Li2Al2SeS3 [P1] (P1 order with 58% unlike pairs) was studied in SG4, where its hole effective mass (harmonic mean over directions) equals 0.910 m_0.
Within SCAN, KClF6 [R-3m, no. 166] (+0.8% isotropic strain within the (11-20) plane) (remark: doubtful) is found to have a hole effective mass (harmonic mean over directions) of 4.798 m_0.
Within PBEsol, gallium sesquisulfide [I4_1md, no. 109] (uniaxial strain ε = -1% along [001]) is found to have a hole effective mass (harmonic mean over directions) of 0.598 m_0, an energy difference ΔE with respect to the unstrained lattice of 0.525 meV per atom and an applied uniaxial stress (σ > 0 for tension) of -0.486 GPa.
C2N2S [Pbca, no. 61] was studied in LDA, where its hole effective mass (harmonic mean over directions) equals 2.555 m_0.
Al2Si2O7 [Fd-3m, no. 227] was studied in optB88-vdW, where its hole effective mass (harmonic mean over directions) equals 1.408 m_0.
Within PBEsol, Cs2PbF6 [Fm-3m, no. 225] (remark: doubtful) is found to have a hole effective mass (harmonic mean over directions) of 6.585 m_0.
MgCd2Zn3Te6 [Cm, no. 8] (-0.75% isotropic strain within the (010) plane) was studied in PBEsol, where its hole effective mass (harmonic mean over directions) equals 0.214 m_0, its energy difference ΔE with respect to the unstrained lattice equals 0.921 meV per atom and its mean in-plane stress σ_∥ (positive = tensile) equals -0.580 GPa.
Within rev-vdW-DF2, H2HgF4 [C2/m, no. 12] (remark: doubtful) is found to have a hole effective mass (harmonic mean over directions) of 4.583 m_0.
Mg2Zn4Se5Te [Cm, no. 8] (biaxially strained by +2% in the (100) plane, cell otherwise fixed) was studied in r2SCAN, where its hole effective mass (harmonic mean over directions) equals 0.384 m_0, its energy difference ΔE with respect to the unstrained lattice equals 7.515 meV per atom and its mean in-plane stress σ_∥ (positive = tensile) equals 2.449 GPa.
Mg2Ge2P3As [C2, no. 5] was studied in GLLB-SC, where its hole effective mass (harmonic mean over directions) equals 0.316 m_0.
NaTlGeF6 [F-43m, no. 216] was studied in LDA (remark: doubtful), where its hole effective mass (harmonic mean over directions) equals 1.427 m_0.
Within PBEsol, Ba3CdO4 [Cmmm, no. 65] (lattice fixed to that of Ba3SrO4) (remark: doubtful) is found to have a hole effective mass (harmonic mean over directions) of 0.960 m_0.
Within LDA, C2H8N2 [P2_1/c, no. 14] (external pressure of 2 GPa) is found to have a hole effective mass (harmonic mean over directions) of 0.903 m_0.
argyrodite Li6PO5Br (+0.5% isotropic strain within the (001) plane) was studied in HSE06 (remark: doubtful), where its hole effective mass (harmonic mean over directions) equals 2.491 m_0.
Experiment gives unstrained CdSiP2 (chalcopyrite, I-42d) a hole mass of 0.7 m_e. Within TASK, chalcopyrite cadmium silicon phosphide (biaxially strained by +1.5% in the (001) plane, cell otherwise fixed) is found to have a hole effective mass (harmonic mean over directions) of 0.320 m_0.
Within LDA, Sr2HfPbO6 [R3] (remark: doubtful) is found to have a hole effective mass (harmonic mean over directions) of 1.165 m_0.
Within HSE06, BaAl2O4 [P6322] (-1.2% uniaxial strain along [0001]) (remark: doubtful) is found to have a hole effective mass (harmonic mean over directions) of 2.754 m_0.
Cs2PbCl4 [C2/m, no. 12] was studied in r2SCAN, where its hole effective mass (harmonic mean over directions) equals 2.248 m_0, its VRH shear modulus G equals 9.33 GPa, its VRH Young's modulus equals 23.90 GPa, its Voigt-Reuss-Hill Poisson ratio ν_VRH equals 0.281 and its longitudinal sound velocity v_l (polycrystalline) equals 2.725 km s⁻¹.
Rb3NaAu2Sb2 [Pm] (on the lattice of K3NaAu2Sb2) was studied in r2SCAN (remark: doubtful), where its hole effective mass (harmonic mean over directions) equals 1.465 m_0.
Within r2SCAN, Sr2NbN3 [C2/c, no. 15] (-1% isotropic strain within the (001) plane) is found to have a hole effective mass (harmonic mean over directions) of 1.812 m_0, an energy difference ΔE with respect to the unstrained lattice of 1.915 meV per atom and a mean in-plane stress σ_∥ (positive = tensile) of -1.563 GPa.
Within LDA, IBr3 [P-1] (at 2 GPa) is found to have a hole effective mass (harmonic mean over directions) of 1.646 m_0.
SnCl3Br [Pmn2_1, no. 31] was studied in r2SCAN+D3(BJ), where its hole effective mass (harmonic mean over directions) equals 2.002 m_0.
Within HSE06, CaGe4O9 [C2, no. 5] (remark: doubtful) is found to have a hole effective mass (harmonic mean over directions) of 1.550 m_0.
As measured, SiC (4H, P63mc) has a hole mass of 1 m_e (300 K). Within r2SCAN, 24R-SiC [R3m] is found to have a hole effective mass (harmonic mean over directions) of 0.597 m_0.
Within HSE06, La2TaNbO8 [C2] (-1.6% biaxial strain in the (100) plane) (remark: doubtful) is found to have a hole effective mass (harmonic mean over directions) of 2.009 m_0.
Within OFR2, C12H16NiO2S8 [P-1, no. 2] (external pressure of 2 GPa) (remark: doubtful) is found to have a hole effective mass (harmonic mean over directions) of 1.519 m_0.
Within r2SCAN+D3(BJ)-ATM, C16H4Cl4N4 [P-1] (at 6 GPa) (remark: doubtful) is found to have a hole effective mass (harmonic mean over directions) of 2.335 m_0.
Within PBEsol, ZnCdNbN3 [Cm] is found to have a hole effective mass (harmonic mean over directions) of 1.459 m_0 and a median optical transition energy of 5.156 eV.
Within GLLB-SC, ordered BaSe0.8Te0.2 [I4/m, no. 87] is found to have a hole effective mass (harmonic mean over directions) of 0.566 m_0.
Within HSE06+D3(BJ), CH7N7O4 [Pc, no. 7] (remark: doubtful) is found to have a hole effective mass (harmonic mean over directions) of 4.480 m_0.
Within TASK, Zr3Pt2NiSi3 [Imm2, no. 44] (lattice fixed to that of Ti3Pt2NiSi3) is found to have a hole effective mass (harmonic mean over directions) of 1.001 m_0.
Within r2SCAN+D3(BJ), C14H14Cl2HgN2O [P-1, no. 2] (external pressure of 3 GPa) (remark: doubtful: the cell isn't fully relaxed) is found to have a hole effective mass (harmonic mean over directions) of 4.497 m_0.